First-principles data

## amorphous InGaZnO₄ with 6.9 OH/nm², band of the Ga-O stretch of O bonded to Ga and Si (the higher in wavenumber of 2 such; one mode per cell) at the reacting site after the step O-H* + O-Si(SiCl3)Cl2* → (O)2Si(SiCl3)Cl* + HCl (earlier: Si2Cl6 binds at O-H and loses Cl as HCl; SiCl3 = trichlorosilyl), 1.2 nm² surface cell
GGA-PBEsol results
remark: such values missed their lab check in r2SCAN+rVV10; one small patch, and a learned potential made the glass; another conformer than in r2SCAN+rVV10; the product may have lower forms
harmonic wavenumber: 571 cm-1

## otherwise hydrogen-terminated Si(110) surface, band of the Si-H stretch of SiH bonded to Ge and two Si (one mode per cell) at the reacting site before the step Br* + H* → HBr(g) (at two bonded surface atoms (Ge-Br and Ge-H)), 1.3 nm² surface cell
r2SCAN+rVV10 results
harmonic wavenumber: 2162 cm-1
anharmonic wavenumber (Morse estimate): 2083 cm-1
harmonic wavenumber with D in place of H: 1555 cm-1

## hydroxylated (101) face of α-cristobalite SiO₂ with 4.9 OH nm⁻² present as single silanols, band of the bend of OH bonded to Hf and Si (the lower in wavenumber of 2 such; one mode per cell) at the reacting site before the step Hf-O-H* + InMe3 → Hf-O-InMe2* + CH4 (earlier: HfCl4 binds at O-H and loses Cl as HCl, then H2O replaces the grafted group's Cl with OH, releasing HCl (three times)), 1.6 nm² surface cell
r2SCAN+rVV10 results
remark: such values missed their lab check in r2SCAN+rVV10; less sure, as it couples to atoms that were held
harmonic wavenumber: 521 cm-1

## bare (0001)-oriented Ru, band of the rock of CH3 bonded to Al (the higher in wavenumber of 2 such; one mode per cell) at the reacting site after the step AlMe2(OiPr) → AlMe(OiPr)* + Me*, 1.0 nm² surface cell
rev-vdW-DF2 results
remark: such values missed their lab check in r2SCAN+rVV10; the product may have lower forms
harmonic wavenumber: 657 cm-1

## wurtzite gallium(III) nitride, nitrogen self-interstitial adjacent to a boron dopant on a gallium site, charge +3, Cs symmetry, local vibrational mode: the highest of 13, shared by the defect's N and B
PBEsol at r2SCAN's lattice results
harmonic wavenumber: 1303 cm-1

## hydroxylated alpha-Al₂O₃ (0001) carrying 15.3 × 10¹⁴ bridging OH/cm², band of the bend of OH bonded to two Al (the highest in wavenumber of 3 such; one mode per cell) at the reacting site before the step O-SiMe3* + AlMe3 → O-AlMe2* + SiMe4 (earlier: SiMe3(NMe2) binds at O-H and loses NMe2 as HNMe2), 1.4 nm² surface cell
r2SCAN+rVV10 results
remark: such values missed their lab check in r2SCAN+rVV10
harmonic wavenumber: 949 cm-1

## β-phase Si₃N₄ (0001) surface with areal densities of 6.0 NH₂/nm² and 6.0 NH/nm², band of the symmetric C-H stretch of CH2 bonded to C and Si (mixed with the symmetric C-H stretch of CH3 bonded to O; one mode per cell) at the reacting site after the step N-H* + Si(nPr)(OMe)3 → N-Si(nPr)(OMe)2* + MeOH, 1.5 nm² surface cell
rev-vdW-DF2 results
remark: such values missed their lab check in r2SCAN+rVV10; the product may have lower forms
harmonic wavenumber: 2901 cm-1

## diamond-cubic germanium, monovacancy adjacent to a substitutional nitrogen dopant, at the measured lattice, charge -3, C3v symmetry, local vibrational mode: the only one, 2-fold degenerate
RPBE results
harmonic wavenumber (64-site cell, one k-point): 524 cm-1

## hydroxylated MgO(111) with 13.1 bridging OH groups per nm², band of the Si-O stretch of O bonded to three Mg and Si (mixed with the symmetric Mg-O stretch of O bonded to three Mg and Si; one mode per cell) at the reacting site after the step O-H* + SiMe3(NMe2) → O-SiMe3* + HNMe2, 0.9 nm² surface cell
r2SCAN+rVV10 results
remark: such values missed their lab check in r2SCAN+rVV10; the product may have lower forms
harmonic wavenumber: 972 cm-1
harmonic wavenumber with D in place of H: 945 cm-1

## bixbyite yttrium(III) oxide, nitrogen dopant on an oxygen site adjacent to a calcium dopant on an yttrium site, charge +1, C1 symmetry, local vibrational mode: the only one, mainly a stretch of O-N
RPBE at r2SCAN's lattice results
remark: its lab check passed, but had no case like this
harmonic wavenumber: 968 cm-1

## bare (111)-oriented Ir, band of the bend of CH bonded to two C, Ir and Ru (the 2nd highest in wavenumber of 3 such; one mode per cell) at the reacting site after the step Ru(EtCp)2 → C14H17Ru* + H* (Ru(EtCp)2 dissociates at a C-H bond of an ethyl's CH3), 1.0 nm² surface cell
GGA-PBEsol results
remark: such values missed their lab check in r2SCAN+rVV10; the product may have lower forms
harmonic wavenumber: 914 cm-1

## rutile GeO2 [P42/mnm], vacancy of Ge next to interstitial H, charge -3, Cs symmetry, local vibrational mode: the highest of 2, mainly a stretch of O-H
PBEsol at r2SCAN's lattice results
harmonic wavenumber: 3158 cm-1

## bare (110)-oriented Mo, band of the C-H stretch of CH3 bonded to In and Mo (the higher in wavenumber of 2 such; one mode per cell) at the reacting site after the step InMe3 → InMe2* + Me*, 1.1 nm² surface cell
rev-vdW-DF2 results
remark: such values missed their lab check in r2SCAN+rVV10; the product may have lower forms
harmonic wavenumber: 2953 cm-1

## OH-functionalized 4H-SiC(0001) with one group per top-layer Si atom, band of the bend of OH bonded to Mo and Si (the lower in wavenumber of 2 such; one mode per cell) at the reacting site after the step O-H* + MoO2Cl2 → O-MoO2Cl* + HCl, 1.0 nm² surface cell
r2SCAN+rVV10 results
remark: an idealized termination; the product may have lower forms
harmonic wavenumber: 1035 cm-1
harmonic wavenumber with D in place of H: 763 cm-1

## hydroxylated m-ZrO₂(1̄11) with 4.5 bridging OH/nm², band of the Hf-O stretch of O bonded to Hf and Zr (one mode per cell) at the reacting site after the step O-HfCl3* + H2O → O-HfCl2(OH)* + HCl (earlier: HfCl4 binds at O-H and loses Cl as HCl), 1.3 nm² surface cell
GGA-PBEsol results
remark: such values missed their lab check in r2SCAN+rVV10; the product may have lower forms
harmonic wavenumber: 697 cm-1

## zinc blende gallium(III) arsenide, lithium interstitial adjacent to gallium on the arsenic site, charge 0, Cs but nearly C3v symmetry, local vibrational mode: the 2nd highest of 4
HSE06 at r2SCAN's lattice results
harmonic wavenumber (64-site cell, one k-point): 338 cm-1

## HfO₂ (hafnium dioxide) [Pca2₁], hydrogen interstitial adjacent to a lanthanum dopant on a hafnium site, charge 0, C1 symmetry, local vibrational mode: the 2nd highest of 2, a bend or wag of H across its bond to O
r2SCAN meta-GGA results
harmonic wavenumber: 952 cm-1
harmonic wavenumber (¹⁸O in place of ¹⁶O at an O 0.97 Å from the defect's H): 950 cm-1

## bare Al(111), band of the rock of CH3 bonded to N (mixed with the antisymmetric deformation of CH3 bonded to N; the highest in wavenumber of 3 such; 4 modes per cell) at the reacting site after the step Hf(NMe2)4 → Hf(NMe2)3* + NMe2*, 1.1 nm² cell
r2SCAN+rVV10 results
remark: such values missed their lab check in r2SCAN+rVV10; the product may have lower forms
harmonic wavenumber (intensity-weighted mean): 1266 cm-1

## c-indium sesquioxide, nitrogen dopant on an oxygen site adjacent to a magnesium dopant on an indium site, charge +1, C1 symmetry, local vibrational mode: the highest of 2, mainly a stretch of O-N
PBEsol at r2SCAN's lattice results
remark: its lab check passed, but had no case like this
harmonic wavenumber: 1028 cm-1

## pristine AlN(101̄0), band of the rock of CH3 bonded to N (mixed with the antisymmetric N-C stretch of CH3 bonded to N; the lower in wavenumber of 2 such; 12 modes per cell) at the reacting site after the step Hf(NMe2)4 → Hf(NMe2)3* + NMe2*, 0.9 nm² surface cell
GGA-PBEsol results
remark: the product may have lower forms
harmonic wavenumber (intensity-weighted mean): 1093 cm-1

## bare Rh(111), band of the bend of CH bonded to two C and Rh (the 2nd highest in wavenumber of 6 such; one mode per cell) at the reacting site after the step RuCp2 → Ru(C5H5)* + C5H5*, 1.0 nm² cell
r2SCAN+rVV10 results
remark: such values missed their lab check in r2SCAN+rVV10; the product may have lower forms
harmonic wavenumber: 1247 cm-1
harmonic wavenumber with D in place of H: 973 cm-1